Computed values

NaOsO3 [Pnma] | r2SCAN+D3 | E_form: -1.47 eV/atom
defect chalcopyrite CdIn2Te4 [I-4] | revPBE | E_form: -0.42 eV/atom